Calculated properties

Au₄Ca₃Ge₂ [C2/m, #12]
functional: r2SCAN
density of states within about 0.2 eV of the Fermi level: 0.419 states/eV per atom

Zr₂N(001) slab [I4₁/amd, #141], 4.8 Å film
functional: PBEsol
density of states within about 0.2 eV of the Fermi level: 0.603 states/eV per atom

Ir₄LaGe₆(001) slab [I-42m, #121], 8.9 Å film
functional: LDA
density of states within about 0.2 eV of the Fermi level: 0.433 states/eV per atom

Ag₂Pt(001) slab [P2/m, #10], 12.3 Å film
functional: WC
density of states within about 0.2 eV of the Fermi level: 0.406 states/eV per atom

AlPtMg₂(0001) slab [P6₃/mmc, #194], 12.9 Å film
functional: PBEsol
density of states within about 0.2 eV of the Fermi level: 0.313 states/eV per atom

PdAl [P213]
functional: PBEsol
remark: doubtful
density of states within about 0.2 eV of the Fermi level: 0.248 states/eV per atom

HfPdAgAl [F-43m], (110) surface, 6.8 Å film
functional: MS-PBEl
remark: doubtful
density of states within about 0.2 eV of the Fermi level: 0.682 states/eV per atom

Sc4Ag2ZnGa [R-3m], (11-20) surface, 4.7 Å film
functional: PBEsol
density of states within about 0.2 eV of the Fermi level: 1.324 states/eV per atom

V3Te2 [I4/mmm], sheet, 2 layers
functional: LDA
density of states within about 0.2 eV of the Fermi level: 0.744 states/eV per atom

lutetium polonide(110) slab [Fm-3m, #225], 8.7 Å film
functional: HSE06
density of states within about 0.2 eV of the Fermi level: 0.900 states/eV per atom

L12 Pd₃V
functional: HSE06
density of states within about 0.2 eV of the Fermi level: 0.738 states/eV per atom
spin polarisation near the Fermi level: 37.72 %
largest spin moment on one atom: 2.159 μB

Cu5Al, (10-10) film, about 8 Å thick ({11-20} on the underlying hexagonal axes), with Ru for the outermost Cu
functional: PBEsol
density of states within about 0.2 eV of the Fermi level: 0.829 states/eV per atom

Cu₃YMg₃, (0001)-cut slab, about 9 Å thick (on the ordered crystal's own axes), with Li for the outermost Mg
functional: r2SCAN
density of states within about 0.2 eV of the Fermi level: 0.523 states/eV per atom

Cr3NAs [I4/mcm], (100) surface, 10.5 Å film
functional: PBEsol
remark: doubtful: the cells may be in different spin or electronic states, so their differences needn't come from the stated change
density of states within about 0.2 eV of the Fermi level: 0.729 states/eV per atom
spin polarisation near the Fermi level: 11.97 %
largest spin moment on one atom: 1.916 μB

VTi₃(001) slab [Cmcm, #63], 8.5 Å film
functional: r2SCAN
density of states within about 0.2 eV of the Fermi level: 1.442 states/eV per atom

Ga₂Mg₅Ca(010) slab [Immm, #71], 12.6 Å film
functional: BLYP
remark: doubtful
density of states within about 0.2 eV of the Fermi level: 0.411 states/eV per atom

Cu₂NiCo₃(11-20) slab [P-6m2, #187], 4.9 Å film
functional: HISS
remark: doubtful: the cells may be in different spin or electronic states, so their differences needn't come from the stated change
density of states within about 0.2 eV of the Fermi level: 0.284 states/eV per atom
spin polarisation near the Fermi level: 3.54 %

Ni2CuSb [Fm-3m], (110) surface, 8.3 Å film
functional: r2SCAN+rVV10
density of states within about 0.2 eV of the Fermi level: 0.669 states/eV per atom

SnZrScC(11-20) slab [P6₃mc, #186], 6.7 Å film
functional: HSE06
density of states within about 0.2 eV of the Fermi level: 0.498 states/eV per atom

Pd3AgCu2 [P-3m1], (10-10) surface, 7.1 Å film
functional: r2SCAN
density of states within about 0.2 eV of the Fermi level: 0.627 states/eV per atom

Sc4C2SbTe [P-6m2], (11-20) surface, 3.4 Å film
functional: r2SCAN+SOC
remark: doubtful
density of states within about 0.2 eV of the Fermi level: 0.082 states/eV per atom

Ta₂CN(110) slab [Cmc2₁, #36], 8.2 Å film
functional: r2SCAN+rVV10
density of states within about 0.2 eV of the Fermi level: 0.360 states/eV per atom

Al₄Co₃(10-11) slab [R-3m, #166], 3.4 Å film
functional: r2SCAN+rVV10
density of states within about 0.2 eV of the Fermi level: 0.517 states/eV per atom
spin polarisation near the Fermi level: -40.24 %
largest spin moment on one atom: 1.205 μB

silver trifluoride(100) slab [Pnma, #62], 8.6 Å film
functional: r2SCAN
density of states within about 0.2 eV of the Fermi level: 0.283 states/eV per atom

Nb5Mo4Cu [P4/mmm], (101) surface, 9.4 Å film
functional: PBEsol
density of states within about 0.2 eV of the Fermi level: 1.079 states/eV per atom

Pt₄YGe(001) slab [Pmma, #51], 6.8 Å film
functional: HSE06
remark: doubtful
density of states within about 0.2 eV of the Fermi level: 0.331 states/eV per atom

AuPdCa₂(010) slab [P2₁/m, #11], 4.5 Å film
functional: HSE06
remark: doubtful
density of states within about 0.2 eV of the Fermi level: 0.455 states/eV per atom

In₄AuPd [P4/mmm, #123]
functional: HSE06
density of states within about 0.2 eV of the Fermi level: 0.296 states/eV per atom

Ni₂Co₃Ir(11-20) slab [P3m1, #156], 6.4 Å film
functional: HSE06
density of states within about 0.2 eV of the Fermi level: 0.229 states/eV per atom
spin polarisation near the Fermi level: 20.80 %

Zn₂CoSc₃(110) slab [P4/mmm, #123], 4.5 Å film
functional: BEEF-vdW
density of states within about 0.2 eV of the Fermi level: 1.077 states/eV per atom
largest spin moment on one atom: 0.040 μB

In₄AuPdSr₂(010) slab [Amm2, #38], 4.6 Å film
functional: rev-vdW-DF2
density of states within about 0.2 eV of the Fermi level: 0.765 states/eV per atom

Pt₃MnSb₈(0001) slab [R-3, #148], 11.1 Å film
functional: PBEsol
remark: not the ground state
density of states within about 0.2 eV of the Fermi level: 0.556 states/eV per atom
spin polarisation near the Fermi level: -11.78 %
largest spin moment on one atom: 2.953 μB